Calculated properties

crystal  symmetry  system  method  remark  result
tetragonal Al₂NiRu  #123  +0.8% strain applied along the [001] axis  r²SCAN  -  electronic density of states near the Fermi level (within about 0.2 eV) 0.334 states/eV per atom; mean magnitude of the group velocity on the Fermi surface 5.446 10⁵ m/s; strain energy 0.752 meV atom⁻¹; uniaxial tensile stress (negative in compression) 2.224 GPa
Ge2ZrSnO6  R3m  +2% biaxial strain in the (10-10) plane  GGA-PBEsol  -  volume per atom 14.2 Å³ per atom
W2SSe3  -  sheet, +3% uniaxial strain in its plane, at right angles to a shortest lattice vector, other dimensions held  GFN1-xTB (tight binding)  -  m_h* (harmonic average over directions) 0.765 m_0; strain energy 8.868 meV atom⁻¹; uniaxial stress (tension positive) 2.959 N/m
S₃SeSnTi  -  nanosheet, biaxial in-plane strain ε = +3%  GGA-PBE  doubtful  electron affinity (EA) 5.96 eV
trigonal Mg₃Se₄Zn  #156  -  MACE-MPA-0+D3(BJ) (machine-learned potential)  -  VRH shear modulus G 18.21 GPa; Young's modulus (Voigt–Reuss–Hill average) 48.98 GPa; elastic stiffness constant C11 79.21 GPa; elastic stiffness constant C12 44.04 GPa; elastic stiffness constant C13 34.20 GPa; elastic stiffness constant C33 90.74 GPa
hexagonal AlGa₂N₃  #186  -  SevenNet-0 (machine-learned potential)  -  VRH shear modulus G 95.21 GPa; Young's modulus (Voigt–Reuss–Hill average) 244.2 GPa; elastic stiffness constant C11 328.2 GPa; elastic stiffness constant C12 142.7 GPa; elastic stiffness constant C13 102.5 GPa; elastic stiffness constant C33 331.7 GPa
tetragonal La₂O₆ScY  #123  -  PET-OMat-S (machine-learned potential)  -  lowest optical phonon frequency at Γ (imaginary shown as negative) -253.9 cm^-1
rhombohedral LiNaO₆Ta₂  #146  -1.5% strain applied along the [11̄00] axis  GGA-PBEsol  -  volume per atom 11.2 Å³ per atom